First-principles data

Crystal; Symmetry; Case; Method; Remark; Midgap formation energy [eV]
PbFCl-type neodymium oxychloride; -; O-on-Cl antisite (O_Cl), growth conditions giving the lowest defect formation energy; r²SCAN with HSE06 band edges; -; 1.20
AgHg2AlS4; I-42m; Ag vacancy (V_Ag), growth conditions giving the lowest defect formation energy; r²SCAN with HSE06 band edges; further charges may be stable; 0.45